First-principles data

Compound & System & Functional & Remark & Result \\
\hline
SiH₂CH₃ on the Mo/Si-terminated (110) surface of tetragonal MoSi₂ & - & rev-vdW-DF2 & - & shortest bond from adsorbate Si to surface Si 2.35 Å; shortest bond from adsorbate Si to surface Mo 2.64 Å; shortest bond from adsorbate H to surface Mo 1.85 Å; C-H bond length within the adsorbate 1.10 Å; C-Si bond length within the adsorbate 1.89 Å; longest Si-H bond length within the adsorbate 1.68 Å \\
Si₃H₈(ads) on TiSi₂(021) (C49 structure, Si termination, a < c < b) & - & rev-vdW-DF2 & an adsorbate has partly split & shortest bond from adsorbate Si to surface Si 2.36 Å; shortest bond from adsorbate Si to surface Ti 2.63 Å; shortest bond from adsorbate H to surface Ti 1.90 Å; shortest bond from adsorbate H to surface Si 1.79 Å; longest Si-H bond length within the adsorbate 1.73 Å; longest Si-Si bond length within the adsorbate 2.92 Å \\
SiCl2I adsorbed on Si-terminated ZrSi2(021) (axes c < a < b) & - & rev-vdW-DF2 & - & shortest bond from adsorbate Si to surface Si 2.31 Å; shortest bond from adsorbate I to surface Zr 3.31 Å; longest Cl-Si bond length within the adsorbate 2.08 Å; Si-I bond length within the adsorbate 2.55 Å \\
SiCl adsorbed on Si-terminated TaSi2(10-12) & - & rev-vdW-DF2 & - & shortest bond from adsorbate Si to surface Si 2.40 Å; shortest bond from adsorbate Si to surface Ta 2.66 Å; Si-Cl bond length within the adsorbate 2.08 Å \\
SiHCl(ads) on Si-terminated WSi₂(112), tetragonal phase & - & rev-vdW-DF2 & - & shortest bond from adsorbate Si to surface Si 2.28 Å; shortest bond from adsorbate Si to surface W 2.57 Å; Si-H bond length within the adsorbate 1.50 Å; Si-Cl bond length within the adsorbate 2.10 Å \\
SiH₃/NiSi(010) adsorption system, bare substrate, Pnma axes with b < a and b < c & coverage 0.89 per nm², intact & vdW-DF2 & the slab relaxes otherwise than in r2SCAN+rVV10; the thin slab distorts; the surface is metastable, as it has a lower form; at best metastable, as a reacted form is lower in r2SCAN+rVV10 & shortest bond from adsorbate Si to surface Si 2.40 Å \\
SiH₃ adsorbed on the Si-terminated TiSi(210) surface (b < c < a) & - & rev-vdW-DF2 & - & shortest bond from adsorbate Si to surface Si 2.33 Å; shortest bond from adsorbate Si to surface Ti 2.62 Å; shortest bond from adsorbate H to surface Ti 1.95 Å; longest Si-H bond length within the adsorbate 1.59 Å \\
cyclo[C(CH3)(SiH)CHCHCHCH] adsorbed on Sc/Si-terminated ScSi(010) (axes c < a < b) & - & rev-vdW-DF2 & the program warned about an electronic state & shortest bond from adsorbate Si to surface Si 2.43 Å; shortest bond from adsorbate Si to surface Sc 2.65 Å; shortest bond from adsorbate H to surface Sc 2.06 Å; shortest bond from adsorbate C to surface Sc 2.75 Å; longest C-C bond length within the adsorbate 1.54 Å; C-Si bond length within the adsorbate 1.97 Å \\